First-principles data

CdZn2Fe9 (space group Cmmm) by PET-OMat-S (machine-learned potential) (remark: doubtful: the cell and its end members may not have kept one structure) => formation energy referenced to the P4/mmm phases of Fe3Zn and Fe3Cd 33.19 meV atom⁻¹
NaPVO4 (space group I-4) by OFR2 => total magnetic moment per atom 0.43 μB/atom
BaAgBr6 (space group R-3m) by PBEsol (remark: without LO-TO splitting) => highest Γ-point phonon frequency 188 1/cm
BAl3Sb4 (space group R3m) by PBEsol => cell volume per atom 26.3 Å3/atom
InScTe3 (space group Cmc21) by r2SCAN+rVV10 => hole effective mass (harmonic mean over directions) 0.404 m₀
AgInSSe (space group I212121) by CAM-B3LYP => calculated direct band gap 3.694 eV
CoIrMnGe (space group F-43m), P = 6 GPa by PBEsol => minimum optical phonon frequency ω_min at the Γ point (imaginary modes negative) 191.3 1/cm
Ti3GeN4O2 (space group P1) by PBEsol => cell volume per atom 15.8 Å3/atom
KNaTa2O6 (space group Fm-3m), -1.5% biaxial strain in the (001) plane by PBEsol => cell volume per atom 12.2 Å3/atom
MgB2GeN4 (space group I-42m) by PBEsol => calculated band gap 3.05 eV
SnTaS2Se2 (space group P3m1) by r2SCAN+D3(BJ) => density of states N(E) averaged over approximately E_F ± 0.2 eV 0.488 states/eV per atom
ordered AlP0.25As0.5Sb0.25 (space group R3m), uniaxial [0001] strain of +2% by PET-MAD-S 1.6 (machine-learned potential) => cell volume per atom 24.1 Å3/atom